## NiAs-type CrS, keeping the NbS lattice
DFT (r2SCAN) results
elastic constant C12: 39.72 GPa
elastic constant C13: 7.54 GPa
elastic constant C33: 125.0 GPa
elastic constant C44: 28.89 GPa
largest spin moment on one atom: 3.742 μB
Poisson's ratio (Hill average): 0.202
measured: unstrained CrS (monoclinic, C2/c): ordered moment 3.4 μB (for Cr, neutron diffraction)

## rhombohedral CoRhCl₆ (space group No. 148), pressurized to 12 GPa
DFT (r2SCAN) results
lattice constant a: 5.459 Å
lattice constant c: 15.31 Å
density: 4.724 g/cm³
mean distance to the nearest neighbour: 2.212 Å
shortest distance from Co to its first shell of neighbours: 2.199 Å
longest distance from Co to its first shell of neighbours: 2.199 Å

## monoclinic Cu₇Sn₃ (space group No. 12)
DFT (PBEsol) results
volume: 14.6 Å³/atom

## orthorhombic SrCaZnP₂ (space group No. 36)
HLE17 results
calculated smallest direct gap: 1.694 eV

## LiAsO2 (space group P4/nmm)
rev-vdW-DF2 results
calculated smallest direct gap: 0.922 eV

## tetragonal Fe₅BPb₂ (space group No. 140)
DFT (r2SCAN) results
volume: 15.2 Å³/atom

## orthorhombic Pd₄NiCuSn₂ (space group No. 47)
optB88-vdW results
calculated band gap: 0.00 eV

## trigonal MgCd₃S₃Te (space group No. 156)
PET-OMat-S (machine-learned potential) results
elastic constant C44: 14.12 GPa
Poisson's ratio (Hill average): 0.344
longitudinal speed of sound in a polycrystal: 3.942 km/s
transverse speed of sound in a polycrystal: 1.921 km/s
elastic Debye temperature: 212.2 K